Simulation summary

According to DFT-r2SCAN, Al1 C2 Hf2 Ta1 (space group #194) has a mean atomic volume of 14.5 Å³ per atom.
At the DFT-r2SCAN level, Sr3SiO (space group Pnma) shows a ΔH<sub>f</sub> of -1.49 eV/atom.
According to DFT-r2SCAN, O9 Ta2 Zn4 (space group #165) has a rigidity modulus of 57 GPa and an E-modulus of 155 GPa.
At the DFT-r2SCAN level, S4 Sn1 Y6 (space group #63) shows a mean atomic volume of 23.5 Å³ per atom.
According to HSE06+D3, As2 Mg1 Sn1 (space group #115) has a calculated direct band gap of 0.83 eV and a mass density of 4.62 g/cm³.
According to r²SCAN+rVV10, Ag4 F5 Mo1 Nb5 O15 (space group #1) has a magnetization M of 0.00 μB per atom.
At the r²SCAN+U level, Au1 Cu15 Gd7 O32 Ta1 (space group #1) shows a ΔH<sub>f</sub> of -1.88 eV/atom.
According to DFT-HSE06, Na6Mg(SO4)4 (space group P1) has a calculated direct band gap of 7.35 eV.